Simulation summary

Zr6RuTe2 [P31m], tellurium-site chlorine (ClTe), 1 in 6 by PET-OMat-S (machine-learned potential) → substitution energy 1.0 eV
orthorhombic strontium digermanide, strontium-site calcium (CaSr) (9-fold site), 1 in 8 by r2SCAN+D3(BJ)-ATM+SOC → substitution energy 0.2 eV
LaIn2BiTe4 [P2/m], bismuth-site cadmium (CdBi), 1 in 4 by r2SCAN meta-GGA → substitution energy -0.1 eV
CoAg [R-3m], Mn substituting for Co, 1 in 16 by HSE06 hybrid DFT (remark: doubtful: it includes the strain energy of another functional's geometry) → substitution energy -2.4 eV
Cd4HgSTe4 [R3m], P substituting for S, 1 in 4 by HSE06 hybrid DFT → substitution energy 2.2 eV
hexagonal gallium(II) telluride, tellurium-site lead (PbTe), 1 in 16 by DFT-LDA (remark: doubtful: it includes the strain energy of another functional's geometry) → substitution energy 1.9 eV
Ir2Co2PtAl5 [P-1], aluminum-site lead (PbAl) (next to 6 Al, 3 Co, 4 Ir and 1 Pt), 1 in 15 by r2SCAN meta-GGA → substitution energy 4.2 eV
CuAl3 [I4/mmm], aluminum-site gallium (GaAl) (site 1 of 2), 1 in 24 by r2SCAN+SOC → substitution energy 0.1 eV